{"compound": "PtMnTe4", "space_group": "P2/m", "method": "LDA", "remark": "not the ground state; doubtful", "volume per atom [Å³ per atom]": 23.4}
{"compound": "magnetite (Fe3O4)", "system": "+3% [001] uniaxial strain, lateral dimensions fixed", "method": "SevenNet-0 (machine-learned potential)", "strain-induced change in total energy [meV atom⁻¹]": 4.302, "σ_uniaxial (tensile > 0) [GPa]": 4.232}
{"compound": "Sc2Ti3N4", "space_group": "P-3m1", "system": "on the lattice of Sc2Hf3N4", "method": "GGA-PBEsol", "ρph(300 K) in the ab plane [μΩ-cm]": 83.71, "phonon-induced electrical resistivity in the c direction at 300 K [μΩ-cm]": 101.1, "λep": 0.550, "electron mean free path (EMFP) at 300 K [nm]": 2.411}
{"compound": "indium gallium bismuth sulfide (In3GaBi4S4)", "space_group": "P1, no. 1", "method": "HSE06+D3(BJ)", "enthalpy of formation [eV atom⁻¹]": -0.44}